Calculated properties

## AuCl6F2 (space group P-1, #2)
r2SCAN+rVV10 results
shortest Au–F bond length: 1.94 angstrom
shortest Cl–Cl distance: 1.98 angstrom
shortest Au–Cl bond length: 2.27 angstrom

## SrMnZnP (space group P4/nmm, #129)
r2SCAN+rVV10 results
shortest Mn–P bond length: 2.42 angstrom
shortest Zn–Zn distance: 2.75 angstrom
shortest Sr–P bond length: 3.15 angstrom

## BaPb2MnBr8 (space group P2/m, #10)
r2SCAN+U+rVV10 results
shortest Mn–Br bond length: 2.69 angstrom
shortest Pb–Br bond length: 3.02 angstrom
shortest Ba–Br bond length: 3.16 angstrom

## C11H8Br3HgN3O (space group C2/m)
r2SCAN+rVV10 results
shortest Hg–Br bond length: 2.47 angstrom
shortest Hg–N bond length: 2.47 angstrom

## LuCoSi (space group Pnma, #62)
r²SCAN results
shortest Co–Si bond length: 2.38 angstrom
shortest Lu–Co bond length: 2.80 angstrom

## Sc2PtZn16 (space group R3m)
r²SCAN results
shortest Zn–Zn distance: 2.48 angstrom
shortest Pt–Zn bond length: 2.62 angstrom
shortest Sc–Pt bond length: 2.94 angstrom
shortest Sc–Zn bond length: 2.98 angstrom

## Ti2MnCu (space group P4/mmm, #123)
r²SCAN results
shortest Ti–Mn bond length: 2.55 angstrom
shortest Ti–Cu bond length: 2.66 angstrom

## CsLaCuF6 (space group Imma, #74)
r2SCAN+U results
shortest Cu–F bond length: 1.94 angstrom
shortest La–F bond length: 2.36 angstrom
shortest Cs–F bond length: 2.97 angstrom

## C18H11BrCl2N2O (space group P-1, #2)
r2SCAN+rVV10 results
shortest H–N bond length: 1.01 angstrom
shortest C–H bond length: 1.08 angstrom
shortest C–N bond length: 1.16 angstrom
shortest C–O bond length: 1.34 angstrom
shortest C–C distance: 1.36 angstrom
shortest C–Cl bond length: 1.73 angstrom

## K2NaPuO5 (space group Immm, #71)
r2SCAN+U results
shortest Pu–O bond length: 1.93 angstrom
shortest K–O bond length: 2.63 angstrom
shortest Na–O bond length: 2.93 angstrom

## La3Ag11 (space group Immm, #71)
r²SCAN results
shortest Ag–Ag distance: 2.74 angstrom
shortest La–Ag bond length: 3.21 angstrom

## Cr3Fe3SiAs2 (space group P-62m, #189)
r²SCAN results
shortest Fe–Si bond length: 2.34 angstrom
shortest Fe–As bond length: 2.40 angstrom
shortest Cr–Si bond length: 2.47 angstrom

## ZnCN3H6I3 (space group P1, #1)
r2SCAN+rVV10 results
shortest N–H bond length: 1.01 angstrom
shortest C–N bond length: 1.33 angstrom
shortest Zn–I bond length: 2.56 angstrom

## ScFeZn11 (space group C2/m)
r²SCAN results
shortest Fe–Zn bond length: 2.50 angstrom
shortest Zn–Zn distance: 2.52 angstrom
shortest Sc–Zn bond length: 3.03 angstrom

## orthorhombic silver(II) fluoride
r²SCAN results
shortest Ag–F bond length: 2.09 angstrom

## Pd6Zn5Al (space group Immm, #71)
r²SCAN results
shortest Pd–Al bond length: 2.61 angstrom
shortest Pd–Zn bond length: 2.63 angstrom

## MnPt2Au (space group I4/mmm, #139)
r²SCAN results
shortest Mn–Pt bond length: 2.80 angstrom
shortest Pt–Au bond length: 2.80 angstrom

## Ca4IrGa12 (space group Im-3m, #229)
r²SCAN results
shortest Ir–Ga bond length: 2.52 angstrom
shortest Ga–Ga distance: 2.83 angstrom
shortest Ca–Ga bond length: 3.06 angstrom

## RbMnTe2 (space group I-4m2, #119)
r2SCAN+rVV10 results
shortest Mn–Te bond length: 2.65 angstrom
shortest Rb–Te bond length: 3.74 angstrom

## RbK2YV2O8 (space group P-3m1, #164)
r²SCAN results
shortest V–O bond length: 1.65 angstrom
shortest Y–O bond length: 2.24 angstrom
shortest K–O bond length: 2.59 angstrom
shortest Rb–O bond length: 3.07 angstrom

## NaBaLaH6 (space group P3, #143)
r²SCAN results
shortest La–H bond length: 2.37 angstrom
shortest Na–H bond length: 2.40 angstrom
shortest Ba–H bond length: 2.68 angstrom

## Sc4Pt2Zn3 (space group P-3m1, #164)
r²SCAN results
shortest Zn–Zn distance: 2.63 angstrom
shortest Sc–Pt bond length: 2.68 angstrom
shortest Sc–Zn bond length: 2.81 angstrom

## Y2Pt2Al (space group Immm, #71)
r²SCAN results
shortest Pt–Al bond length: 2.58 angstrom
shortest Y–Pt bond length: 2.98 angstrom

## Ca3PdAu (space group P21/c, #14)
r²SCAN results
shortest Pd–Pd distance: 2.84 angstrom
shortest Ca–Pd bond length: 2.88 angstrom
shortest Ca–Au bond length: 2.97 angstrom